At the rev-vdW-DF2 level, a sheet of NbSe2 in P63/mmc (3 layers) shows a density of states within about 0.2 eV of the Fermi energy of 0.632 states/eV per atom. According to WC, Ta₂S₅ in Pmmn, No. 59 (remark: doubtful: it includes the strain energy of another functional's geometry) has an enthalpy of formation of -0.75 eV/atom. At the PBE+D3(BJ) level, a neutral Br vacancy in HfNBr in Pmmn (24-atom cell) shows a net spin magnetic moment per cell of 1 Bohr magnetons and a largest local magnetic moment (spin contribution) of 0.057 Bohr magnetons. According to DFT (PBE), the (110) surface of diamond (C) (H-terminated 20.1 Å slab) has a CBM depth below vacuum of 1.00 eV. At the DFT (PBEsol) level, a thin film exposing the (110) face of InAs (film thickness ~9 Å) shows a calculated band gap of 0.84 eV. According to PET-OMat-S (machine-learned potential), Pb₄S₂SeTe in C2/m, No. 12 has a volume of 29.8 Å3/atom. At the DFT (PBEsol) level, the (0001) surface of Fe2Ni in P-3m1 (4.8 Å film) shows a work function of 4.17 eV. According to HSE06@PBE, the (100) surface of HfSnO4 in Cmmm (6.8 Å film) has an IP of 8.95 eV. According to HSE06@PBE, a thin film exposing the (101̄0) face of GaN (film thickness ~8 Å) has a calculated direct band gap of 2.876 eV. According to DFT (PBE), PbSiGe₂ in Pmn2₁, No. 31 has an enthalpy of formation of 0.18 eV/atom. According to DFT (PBEsol), a neutral Ni interstitial in CoNiSi4 in R-3m (24-atom cell, from the pure elements) has an energy of formation of 0.50 eV. According to DFT (PBE), Ti₂GeSi₃ in C2, No. 5 has an enthalpy of formation of -0.50 eV/atom. According to r2SCAN meta-GGA, the (100) surface of Cu2As in P4/nmm (5.6 Å film) has a calculated band gap of 0.00 eV. At the PBE+D3(BJ) level, a freestanding sheet of In₃Se₂S in Cm, No. 8 (N = 2 layers) shows an average nearest-neighbor distance of 2.603 angstrom, a thickness excluding van der Waals radii of 13.68 angstrom and an average spacing between adjacent layers of 8.243 angstrom. At the PBE0 level, CsRb₃H₄ in Pm3̄m, No. 221 shows a calculated band gap of 3.66 eV. According to LAK, the (112̄0) surface of Al₂AsBi in P3m1, No. 156 (10.7 Å slab) has an IP of 4.64 eV. According to DFT (PBEsol), the (010) surface of La₂PtAu in Amm2, No. 38 (3.9 Å slab) has an E_surf of 1.00 J/m^2. At the r2SCAN meta-GGA level, the (11-20) surface of Ge5Si2C3 in R3m (5.2 Å film) (remark: doubtful: it includes the strain energy of another functional's geometry) shows an E_surf of 0.88 J/m^2. According to DFT (PBE), a copper-for-cadmium substitution (site 2 of 2) in MgCd₂Zn₃O₆ in R3, No. 146 (1/4 substitution) has a lattice parameter a of 5.857 angstrom, a length of lattice vector c of 16.24 angstrom, a ⟨d⟩ from the doped site to its 4 NNs of 2.003 angstrom and a per-atom volume change ΔV/V0 of -2.780 %. At the DFT (PBEsol) level, the (010) surface of PtGe₂ in Pnnm, No. 58 (6.2 Å slab) shows an E_surf of 1.24 J/m^2. At the PBE+D3(BJ) level, I substituting for Te in Sn4S5Te2Se in Cm (25% I) shows a density of states within about 0.4 eV of the Fermi energy of 0.175 states/eV per atom. At the r2SCAN meta-GGA level, the (010) surface of GaAlN₂ in Pmc2₁, No. 26 (16.5 Å slab) (remark: doubtful: it includes the strain energy of another functional's geometry) shows an E_surf of 1.88 J/m^2. At the r2SCAN meta-GGA level, a lead-for-gallium substitution (next to 3 P and 1 Sb) in Ga₂PSb in P3m1, No. 156 (1/18 substitution) shows a lattice parameter a of 4.124 angstrom, a length of lattice vector c of 6.783 angstrom, a ⟨d⟩ from the doped site to its 4 NNs of 2.800 angstrom and a per-atom volume change ΔV/V0 of 2.445 %. According to PET-MAD-S 1.6 (machine-learned potential), the (100) surface of ZrTiSi₂ in Pmn2₁, No. 31 (3.7 Å slab) has an E_surf of 1.93 J/m^2. At the PBE+D3(BJ) level, a freestanding sheet of InGaSe₂ in R3m, No. 160 (N = 2 layers) shows a calculated band gap of 1.01 eV. At the DFT (PBEsol) level, a freestanding sheet of HfNI (with -2% equibiaxial strain applied in the sheet plane) shows a lattice parameter a of 3.598 angstrom and a thickness excluding van der Waals radii of 6.952 angstrom. At the r2SCAN+D4 level, LiAlSi in P4/nmm, No. 129 shows a density of states within about 0.4 eV of the Fermi energy of 0.121 states/eV per atom. According to PBE+D3, a sheet of SnSSe in P3m1 (2 layers) has a cleavage energy Ecl of 0.33 J/m^2. At the DFT (PBE) level, the (010) surface of SnGeSTe in Cm, No. 8 (4.2 Å slab) shows an IP of 4.86 eV. According to HSE06 hybrid DFT, neutral antisite silicon on the carbon sublattice (site 3 of 8) in SnSi₇C₈ in Pm, No. 6 (32-atom supercell) has a calculated maximum gap around the Fermi energy of 1.668 eV and a calculated gap between the highest occupied and lowest unoccupied levels of 1.668 eV. According to PBE+D3, an oxygen-for-nitrogen substitution in willemite-II Si₃N₄ (1/16 substitution) (remark: doubtful: it includes the strain energy of another functional's geometry) has a substitutional energy of 0.92 eV. According to DFT (PBE), a freestanding sheet of Y₃BiO₄Cl₄ (remark: doubtful) has an IP of 6.61 eV.